DFT results

Calculations on Ge3Si3N8 (space group C2) (+0.5% uniaxial strain along [100]) with PBE yield a strain energy Es of 0.254 meV per atom and a uniaxial stress (+ tensile, − compressive) of 1.659 GPa.
Calculations on Ag2CoO2 (space group No. 166) with RPBE (remark: doubtful) yield a D(E) averaged from about 0.2 eV below to about 0.2 eV above EF of 0.394 states/eV per atom and a DOS spin polarization near EF of -57.49 %.
Calculations on Y2Sc2InN5 (space group No. 12) with PET-OMAD-S (machine-learned potential) yield a volume per atom of 13 Å³/atom.
Calculations on Li5NCl2 (space group No. 166) with HSE06 yield a computed direct gap Eg,dir of 3.200 eV.